Simulation summary

SrCH₂O₃Cl (C2/m)
functional: MACE-MPA-0 (machine-learned potential)
θD from elastic constants: 315.9 K

TiS2 (I-42d), (110) surface, 7.6 Å film
functional: GGA-PBE
remark: doubtful: the cells may differ in a second way, such as a distortion that only some of them made, so their differences needn't come from the stated change
IP: 6.69 eV

Nb₅Se₂S₂ (C2/m)
functional: GGA-PBEsol
computed energy band gap: 0.00 eV

HgZnS2 (R3m)
functional: MACE-MPA-0 (machine-learned potential)
average volume per atom: 23.5 Å^3/atom

HfSnS₄ (Imma)
functional: GGA-PBEsol
remark: doubtful: the gap is so narrow that the bands may be inverted
electron band mass: 0.16 m0

Sr₂Br₂ClI (P3m1)
functional: GLLB-SC
computed energy band gap: 6.81 eV

Si₂CSn (Cm)
functional: PET-OMAD-S (machine-learned potential)
E_f: 0.42 eV/atom

TaWMoP₃ (P3m1)
functional: r2SCAN meta-GGA
cell length a: 3.259 Å
unit-cell parameter c: 9.703 Å

HfGeO₄ (Cmmm), V_Hf⁰ center, cell size N_atoms = 48
functional: GGA-PBE
remark: doubtful
total spin moment ms of the cell: 3.903 μB

NbW2Mo2 (Fmmm), (010) surface, 4.5 Å film
functional: GGA-PBEsol
average nearest-neighbor distance: 2.587 Å
vertical distance between the film's topmost and bottommost nuclei: 2.340 Å
minimum distance between any two atoms: 2.551 Å

SnGe (P-3m1), P substituting for Ge (next to 1 Ge and 3 Sn), 6.25% P
functional: r2SCAN meta-GGA
cell length a: 4.333 Å
unit-cell parameter c: 14.15 Å
average distance from the dopant site to its 4 nearest neighbors: 2.592 Å
ΔV_atom/V_atom: 0.012 %

Si₂CGe (R3m), Ge_C⁰ center, cell size N_atoms = 28
functional: GFN1-xTB (tight binding)
N(E) within ~0.4 eV of EF: 0.122 states/eV per atom